Computed values

| Formula | Space group | Case | Method | Remark | Result |
|---|---|---|---|---|---|
| ordered Sn₀.₃₁₂₅Ge₀.₃₁₂₅Si₀.₃₇₅ | #8 | - | PBEsol+D3 | - | computed energy gap between occupied and unoccupied states 0.000 eV |
| ordered RbAsS₀.₅Se₁.₅ | #1 | Pb incorporated on the As sublattice (Pb_As) (site 1 of 2), substituted fraction x = 1/8 | r²SCAN50 | - | computed energy gap between occupied and unoccupied states 3.469 eV; net μ_spin per cell 1 μB; highest spin moment of any atom 0.205 μB |
| Y₅Sc₃Sb₈ | #166 | neutral missing Sb atom (v_Sb) (next to 3 Sc and 3 Y), supercell of 32 atoms | PBEsol | - | computed energy gap between occupied and unoccupied states 0.000 eV |
| ordered Hg₀.₇₅Zn₀.₂₅S₀.₅Se₀.₅ | #35 | Cu incorporated on the Zn sublattice (Cu_Zn), substituted fraction x = 1/4 | r2SCAN | - | computed energy gap between occupied and unoccupied states 0.000 eV |
| Rh2O3(II)-type ferric oxide | - | Mn incorporated on the Fe sublattice (Mn_Fe), substituted fraction x = 1/16 | r2SCAN | - | computed energy gap between occupied and unoccupied states 0.000 eV |
| Ba₆S₅Te | #12 | Bi incorporated on the Te sublattice (Bi_Te), substituted fraction x = 1/4 | SOGGA11-X | - | computed energy gap between occupied and unoccupied states 2.464 eV; net μ_spin per cell 1 μB |
| MoSTe | P-6m2 | neutral S-on-Te antisite, 54-atom cell | r²SCANh | - | computed energy gap between occupied and unoccupied states 0.104 eV |
| In₂Ga₅Sb₇ | #160 | neutral missing Sb atom (v_Sb) (site 1 of 7), supercell of 42 atoms | SOGGA11 | - | computed energy gap between occupied and unoccupied states 0.000 eV |
| β-iron disilicide | - | Cl incorporated on the Fe sublattice (Cl_Fe) (site 2 of 2), substituted fraction x = 1/16 | LDA | doubtful: the moment doesn't fit the electron count, so bands are partly filled on this k-mesh | computed energy gap between occupied and unoccupied states 0.000 eV |
| Mg3Cd2Zn3O8 | Pm | neutral Mg vacancy (site 3 of 3), 32-atom cell | HISS | - | computed energy gap between occupied and unoccupied states 1.547 eV; net μ_spin per cell 2 μB; highest spin moment of any atom 0.632 μB |
| As₁₄Be₂Te₁₉ | #1 | small pair separation | LDA | - | computed energy gap between occupied and unoccupied states 0.000 eV |
| ordered W₀.₅Mo₀.₅S₁.₅Se₀.₅ | #164 | P incorporated on the Se sublattice (P_Se), substituted fraction x = 1/6 | HSE06+D3(BJ) | - | computed energy gap between occupied and unoccupied states 0.000 eV |